DFT results

compound, symmetry, case, functional, result
CuPt-ordered In0.5Ga0.5Sb, R3m, -, r2SCAN, V/N 32.1 Å3/atom
radium cadmium arsenide RaCd2As2, P-3m1, "silicon at the arsenic position, 16.7% Si substitution", sX-LDA, computed largest eigenvalue gap in the neighborhood of the Fermi level 0.290 eV; computed HOMO-LUMO energy gap ΔEHL 0.000 eV
Cr-Fe-Al compound CrFe4Al6, Immm, -, PBEsol, D(E) averaged from about 0.4 eV below to about 0.4 eV above EF 0.856 states/eV per atom; near-EF spin polarization -27.96 %; highest spin magnetic moment among all atomic sites 2.597 Bohr magnetons; energy relative to the composition-weighted average of Fe5Al6 and Cr5Al6 in their Immm forms 9.484 meV atom⁻¹
lanthanum palladium silicide LaPdSi, I41md, "gadolinium at the lanthanum position, 25% Gd substitution", r2SCAN, D(E) averaged from about 0.4 eV below to about 0.4 eV above EF 0.589 states/eV per atom; near-EF spin polarization 2.65 %; total magnetization of the cell 7.226 Bohr magnetons; highest spin magnetic moment among all atomic sites 7.145 Bohr magnetons
Ba2SiGeN4, I-4, -, PBEsol, V/N 14.8 Å3/atom
Sn2GeTe3Se, Cm, -, HSE06, D(E) averaged from about 0.4 eV below to about 0.4 eV above EF 0.313 states/eV per atom; energy relative to the composition-weighted average of Sn2GeTe4 and Sn2GeSe4 in their C2/m forms -3.411 meV atom⁻¹
Ti2MoCo6Ni3, R3m, "neutral Ni-on-Co antisite (next to 6 Co, 1 Mo, 2 Ni and 3 Ti), 36-atom cell, from the pure elements", PBEsol, energy of formation -0.18 eV
CaPtZnAl2, I4mm, "(100) surface, 6.2 Å film", HSE06, computed electronic band gap 0.00 eV